{"compound": "a-Ga-Zn-O (cation ratio Ga:Zn = 1:2)", "system": "O atom (neighbours Ga at 1.81 Å (which has 4 O), Zn at 1.92 Å (4 O), Zn at 1.94 Å (4 O)), pristine structure from quench run 1, 1 eV line broadening, absolute energy scale set by the measured peak of ZnO", "method": "r²SCAN with half a core hole", "remark": "such values missed their lab check; a learned potential made the glass", "O K-edge absorption onset at a cross section of 0.25 Mb [eV]": 532.23, "O K-edge absorption centroid position in the 528–548 eV window [eV]": 539.27, "oxygen K-edge absorption peak energy (1st of 3 peaks) [eV]": 535.2, "photon energy of O K-edge absorption peak 2 of 3 [eV]": 537.2, "O K-edge absorption peak energy (3rd of 3 peaks) [eV]": 542.3}
{"compound": "a-SiO₂ (4.1 OH/nm²)", "system": "reaction (O)2BCl* + H2O → (O)2B(OH)* + HCl (co-reactant's ligand exchange; following O-H* + BCl3 → O-BCl2* + HCl and then O-H* + O-BCl2* → (O)2BCl* + HCl; the grafted B is bonded to two O of the surface), simulation cell of area 1.45 nm²", "method": "RPBE//r²SCAN+rVV10", "remark": "r2SCAN+rVV10 missed its lab check on barriers; one patch of a glass that a learned potential made", "barrier height ΔE‡ referenced to the adsorbed reactant state [eV]": 0.50, "ETS relative to the separated reactants [eV]": 0.87, "reverse activation barrier Ea,r with respect to the adsorbed products [eV]": 1.11, "overall activation energy (maximum energy increase from any state to any later state, including desorption) [eV]": 0.87}
{"compound": "clean 2×1-reconstructed Si(001) with two top layers of Ge", "system": "neutral Te atom on Si's site, surface supercell of 2.36 nm²", "method": "r²SCAN+rVV10", "remark": "this method missed its lab check; its electronic state is in doubt; may include the trapping of the dopant's carrier", "E_seg, 9th → 4th layer, between dimer rows (negative if favorable) [eV]": -0.70}
{"compound": "4H-carborundum", "space_group": "P6₃mc", "system": "Be_C, 4H polytype, charge -1, spin 1/2, on the quasi-cubic site of C, about Cs symmetry, nucleus: Si with 4 C at 1.89 to 1.91 Å, 3.15 Å from the atom with the most spin", "method": "r²SCAN on HSE06 geometries", "net spin within the atom's Voronoi cell [electrons]": 0.004}
{"compound": "N on O's site near the interface of amorphous Al2O3 on amorphous InGaZn4O7", "system": "6.4 Å into the amorphous InGaZn4O7 from interface 1, at a site bonded to 1 Ga + 1 In + 2 Zn", "method": "r2SCAN", "remark": "one site in one model; a metastable level in HSE06; the glass itself may hold the carrier; includes a wider rearrangement of the stack; not converged with the cell's size; the same calculation in HSE06 missed its lab check", "+3/+2 CTL referenced to the VBM of amorphous InGaZn₄O₇ [eV]": 0.42}
{"compound": "bare AlN(10-10)", "system": "surface Al atom (bonded to 3 N, and to O of the adsorbate; level with the adsorbate-free surface's top heavy atom; Al-N 1.78 to 1.87 Å, Al-adsorbate O 1.97 Å) beside intact adsorbed CoCp(CO)2, coverage 1.08 per nm²", "method": "PBEsol ΔSCF on r²SCAN+rVV10 geometries", "remark": "its lab check passed, but had no case like this", "XPS chemical shift of Al 2p3/2 from the substrate component [eV]": 0.54}
{"compound": "regular Si-Si bond with added H and OH near the interface of SiO2 on Si(001) (model 3)", "system": "1.6 Å deep in Si, measured from interface 1", "method": "r2SCAN", "remark": "one site in one model; one charge is only metastable; a lower structure may be missing; its rebonding leaves an atom further out short of a bond; its depth differs with its charge; the same calculation in HSE06 missed its lab check", "+1/0 trap level above the silicon valence band edge [eV]": -0.54}
{"compound": "ZnEt2 adsorbed on amorphous Si3N4 with 4.3 F and 4.3 NH per nm²", "system": "coverage 0.86 per nm², intact", "method": "r²SCAN+rVV10", "remark": "one small patch, and a learned potential made the glass; the surface is metastable, as it has a lower form", "deformation energy of the substrate [eV]": 0.01, "adsorbate strain energy (distortion/interaction analysis) [eV]": 0.02, "interaction term of the adsorption energy, with adsorbate and surface in their deformed geometries [eV]": -0.77, "ΔEc,nl on adsorption (nonlocal dispersion term) [eV]": -0.45}
{"compound": "monoclinic zirconium(IV) oxide", "space_group": "P2₁/c", "system": "Ga_Zr, net spin moment: 3 μB for charge +2, 2 μB for charge +1", "method": "r2SCAN", "remark": "the same atoms are lower as another defect; one charge would lose its carrier to a band; from an extrapolated curve; such values missed their lab check", "structural relaxation energy of the q = +2 state from the atomic positions of the q = +1 state [eV]": 0.51, "HR factor, q = +2, starting at the q = +1 geometry": 15}
{"compound": "bare Co(0001) slab", "system": "surface Co atom (bonded to 9 Co, and to Si of the adsorbate; level with the adsorbate-free surface's top heavy atom) beside reacted SiMe3(NHSiMe3) (split into C5H16NSi2 (on Co) and CH3 (on Co)), surface coverage 0.68 nm⁻²", "method": "r²SCAN+rVV10", "remark": "other products may be lower", "smallest bond length d(Co–Co) [Å]": 2.39, "maximum Co–Co bond length [Å]": 2.50, "Co(surface)-Si(adsorbate) bond distance [Å]": 2.31}
{"compound": "bixbyite diindium trioxide", "space_group": "Ia3̄", "system": "N_O-Al_In pair, charge +2, C1 symmetry, local vibrational mode: the 3rd highest of 3 found about its light atoms, in a phonon gap", "method": "r2SCAN", "remark": "its lab check passed, but had no case like this", "isotopic shift in harmonic frequency on replacing the defect's ¹⁴N with ¹⁵N [1/cm]": -0.9}
{"compound": "inward C diffusion step at the RhAl(110) surface terminated by Al and Rh", "system": "1.3 C atoms/nm², from the lowest-energy site within 2.15 Å below the surface to the lowest-energy site at a depth of 2.15–4.3 Å", "method": "rev-vdW-DF2", "remark": "not checked against measurements; not the effective barrier, as the route passes a lower minimum that would trap the atom", "transition-state energy relative to the initial state, excluding zero-point energy [eV]": 1.78}
{"compound": "individual Zr atom on the (211) surface of Mo", "method": "RPBE", "remark": "the same calculation in r2SCAN+rVV10 missed its lab check on metal adatoms", "adatom binding energy relative to the free atom (negative = bound) [eV]": -6.057}
{"compound": "the gas-phase protolysis GeCl(OH)3 + H2O → Ge(OH)4 + HCl", "method": "ωB97M-V//ωB97X-D3(BJ)", "Eckart-barrier tunneling enhancement factor at the highest saddle point at 100 °C": 1, "Eckart-barrier tunneling enhancement factor at the highest saddle point at 200 °C": 1, "Eckart-barrier tunneling enhancement factor at the highest saddle point at 300 °C": 1, "Eckart-barrier tunneling enhancement factor at the highest saddle point at 400 °C": 1}
{"compound": "amorphous Ga-Zn oxide (Ga:Zn = 2:1)", "system": "Ga atom (neighbours O at 1.80, 1.87, 1.88 and 1.88 Å; nearest metal Ga at 2.87 Å; 2.11 Å from the defect) at an O vacancy (charge +2; the missing O was bonded to 2 Ga and 2 Zn; nearest metals Ga at 2.1 Å, Zn at 2.2 Å, Ga at 2.4 Å, Ga at 3.5 Å and Zn at 3.5 Å)", "method": "r2SCAN", "remark": "such values missed their lab check; a learned potential made the glass; includes a lasting rearrangement of the glass", "⁷¹Ga quadrupolar coupling constant C_Q [MHz]": 29.0, "EFG asymmetry parameter η": 0.78}
{"compound": "reaction Rh(EtCp)(cod)* → Rh(EtCp)* + cod* on Rh(211) precovered with 11.2 H per nm²", "system": "1.78 nm² cell, cod: 1,5-cyclooctadiene", "method": "RPBE//rev-vdW-DF2", "remark": "the barrier may be too high, as the path starts above the reactants' lowest state; a lower path, on which other bonds change too, may exist; the clean surface was searched harder than the layer; DFT didn't follow the whole path; the clean surface's value is doubtful; it binds differently on the clean surface", "ETS(covered) − ETS(clean), both relative to the gas phase [eV]": 2.30}
{"compound": "polar orthorhombic hafnium(IV) oxide", "space_group": "Pca2₁", "system": "Oᵢ-Si_Hf pair, charge -1, spin 1/2, about C1 symmetry, nucleus: O with 1 Si at 1.77 Å and 2 Hf at 2.15 to 2.34 Å, 2.48 Å from the atom with the most spin", "method": "r²SCAN on HSE06 geometries", "remark": "this charge is never the stable one; the electron may be partly the host's own; in a test radical the isotropic part was over 25% off the all-electron value", "Fermi contact hyperfine coupling a_iso of ¹⁷O [MHz]": -14.3, "anisotropic ¹⁷O hyperfine coupling constant b (A∥ = a + 2b) [MHz]": -7.01}
{"compound": "a free-standing (100) film of 6 cation layers cut from antipolar orthorhombic (Pbca) Hf0.5Zr0.5O2", "system": "indexed on a 10.0 × 5.2 × 5.1 Å cell, Hf and Zr in alternate planes, with 1 HF taken up on each face per 27 Å² cell", "method": "r²SCAN+rVV10", "remark": "not checked against measurements; sensitive to the arrangement of H", "absolute vacuum-level difference between the two surfaces [eV]": 0.02}
{"compound": "H-covered GaN(0001)-2×2 with N adatoms", "system": "reaction SiH2Cl2(g) + H* → SiH2Cl* + HCl(g) (exchange with a surface group; the molecule's Cl atom bonds to the surface group's H atom, and the rest of the molecule stays on the surface) at a surface N adatom, 1.05 nm² cell", "method": "rev-vdW-DF2//r²SCAN+rVV10", "remark": "not checked against measurements; a higher saddle may lie on the way; the saddle covers only a later part of the step; the saddle may be that of another motion", "activation energy relative to the initial point of the path [eV]": 2.24, "transition state energy with respect to the isolated reactants [eV]": -0.34, "overall activation energy, largest rise from any state to a later one, with desorption included [eV]": 2.58}
{"compound": "the reaction OH* → H* + O* on Al-terminated Ni2Al3(10-11)", "method": "rev-vdW-DF2", "d(O–H) at the transition state for the bond being cleaved [Å]": 1.35, "magnitude of the TS imaginary frequency with the slab atoms held fixed [1/cm]": 1355, "total net Bader charge of the adsorbed species in the TS geometry [e]": -1.92, "ZPVE correction to the forward barrier height [eV]": -0.18}
{"compound": "reactant complex of the gas-phase reaction Rh(Me-amd)(CO) + SiH₂Cl₂ → RhH(Me-amd)(SiHCl₂)(CO) (oxidative addition)", "system": "singlet; Me-amd: N,N'-dimethylacetamidinate", "method": "ωB97X-D3(BJ)", "d(Si–H) for the bond broken by the reaction [Å]": 1.47, "bond order (Mayer) of the Si–H bond broken on going from reactants to products": 0.93, "Rh-Si bond distance (bond that forms during the reaction) [Å]": 2.56, "Mayer bond order of the Rh–Si bond formed in the reaction": 0.49, "Rh-H bond distance (bond that forms during the reaction) [Å]": 2.84, "Mayer bond order of the Rh–H bond formed in the reaction": 0.03}
{"compound": "the reaction CH3CH2I* → CH2CH2I* + H* on Ir(111) precovered with 2.9 PF3 per nm²", "system": "1.03 nm² cell", "method": "rev-vdW-DF2", "remark": "this method missed its lab check on clean surfaces' barriers; any barrier to entering the layer is left out", "apparent activation energy relative to the gas-phase reactant [eV]": -0.18}
{"compound": "amorphous In-Ga-Zn oxide (In:Ga:Zn = 3:1:1)", "system": "Zn atom (bonded to 3 O; to 4 O without the defect; 2.42 Å from the defect) at an O vacancy (charge 0; the missing O was bonded to 3 In and 1 Zn; nearest metals In at 1.8 Å, In at 2.1 Å, Zn at 2.4 Å, In at 2.4 Å and Ga at 2.9 Å)", "method": "r2SCAN", "remark": "such values missed their lab check; a learned potential made the glass", "⁶⁷Zn quadrupole coupling constant (C_Q) [MHz]": 53.7, "EFG asymmetry parameter η": 0.48}
{"compound": "surface reaction Si(CH₃)₂(OC(CH₃)(CHC(CH₃)(O)))(ads) → acac(ads) + Si(CH₃)₂(ads) on Pt(111)", "system": "acac: acetylacetonate", "method": "rev-vdW-DF2", "d(O–Si) at the transition state for the bond being cleaved [Å]": 2.33, "magnitude of the TS imaginary frequency with the slab atoms held fixed [1/cm]": 84, "total net Bader charge of the adsorbed species in the TS geometry [e]": 0.88, "ZPVE correction to the forward barrier height [eV]": -0.06}